Simulation summary

In2UTe3 (C2/m) by r2SCAN+rVV10 → local magnetic moment on U 2.38 μB
tetragonal Ni₈Zr (No. 139) by DFT (r2SCAN) → local magnetic moment on Zr -0.12 μB
hexagonal Gd₅Ge₃O (No. 193) by DFT (r2SCAN) → local magnetic moment on Ge -0.17 μB, local magnetic moment on O -0.06 μB
AgFe2I6Cl2 (P-3) by r2SCAN+U+rVV10 → local magnetic moment on Ag -0.09 μB, local magnetic moment on Fe 3.68 μB, local magnetic moment on I 0.05 μB, local magnetic moment on Cl 0.17 μB